DFT results

rhombohedral Mg2MoInO6 (R3, rhombohedral), (0001) biaxial strain, ε = +2% by DFT (LDA) -> net magnetic moment 0.10 μB/atom